Calculated properties

Task: estimate the r2SCAN result for La8As3Se5 in R-3m.
Answer: unit-cell edge length a 8.685 Å and c 21.30 Å

Task: estimate the r2SCAN result for arsenic incorporated on the antimony sublattice in orthorhombic TlCs2Sb in Imm2 (1 in every 9 substituted).
Answer: unit-cell edge length a 4.624 Å, unit-cell parameter b 6.349 Å, c 12.38 Å, ⟨d⟩ from the doped site to its 2 NNs 2.800 Å and volumetric strain based on volume per atom -0.975 %

Task: estimate the r2SCAN result for tetragonal NiYSiN in P4/nmm.
Answer: unit-cell edge length a 3.634 Å, c 8.198 Å, density 5.818 g/cc, average nearest-neighbor distance 2.012 Å and minimum distance between any two atoms 1.757 Å

Task: estimate the r2SCAN result for As substituting for Ge in V6AlGe in Pm-3 (1 in 4).
Answer: unit-cell edge length a 4.756 Å, ⟨d⟩ from the doped site to its 12 NNs 2.650 Å and volumetric strain based on volume per atom -0.209 %

Q: What does r2SCAN give for antimony incorporated on the calcium sublattice in orthorhombic CaSr2O3 in Fddd (1 in every 4 substituted)?
A: The unit-cell edge length a is 7.182 Å, the unit-cell parameter b is 10.14 Å, the c is 21.56 Å, the ⟨d⟩ from the doped site to its 6 NNs is 2.474 Å and the volumetric strain based on volume per atom is 1.366 %.

Q: What does r2SCAN give for zinc incorporated on the indium sublattice (site 8 of 8) in rhombohedral In8PAs7 in R3m (with 4.17% zinc)?
A: The unit-cell edge length a is 4.287 Å, the c is 83.92 Å, the ⟨d⟩ from the doped site to its 4 NNs is 2.481 Å and the volumetric strain based on volume per atom is -1.121 %.

Q: What does r2SCAN give for Y3NbRu4 in P4/mmm?
A: The unit-cell edge length a is 3.301 Å and the c is 13.59 Å.

Q: What does PBEsol give for tetragonal GaPd6Cr in P4/mmm?
A: The unit-cell edge length a is 3.852 Å and the c is 7.671 Å.